Computed values

With r²SCAN-L, we obtain for the (10-10) Ti6InSb2 surface (space group P-62m, No. 189) (18.8 Å thick film) (remark: doubtful: it includes the strain energy of another functional's geometry) a surface energy per unit area of 1.6 J m-2.
Calculations on the (100) ScRhAu2 surface (space group I-4m2, No. 119) (8.1 Å thick film) with SG4 (remark: doubtful: it includes the strain energy of another functional's geometry) yield a surface energy per unit area of 1.8 J m-2.
Calculations on the (001) Rb2PdH2 surface (space group I4/mmm, No. 139) (19.0 Å thick film) with AM05 yield a surface energy per unit area of 0.1 J m-2.
Calculations on the (001) In2ZrCl6 surface (space group C2/m, No. 12) (22.9 Å thick film) with PET-MAD-S 1.6 (machine-learned potential) (remark: doubtful) yield a surface energy per unit area of 0.0 J m-2.